We ran PBEsol at r²SCAN's lattice on the Ge(La)-Al(La) complex in hexagonal lanthana [P-3m1, trigonal] (charge state -1, C1 symmetry, close to Cs) and found that its mean distance from Al to 4 O neighbours (for the defect's Al) is 1.810 Å.